First-principles data

Ti3Ni2 (space group P-3m1), on the lattice of Al3Ni2
functional: DFT-PBE
density of states within about 0.2 eV of the Fermi level: 1.337 states/eV per atom
spin polarisation near the Fermi level: 6.46 %
largest spin moment on one atom: 0.514 μB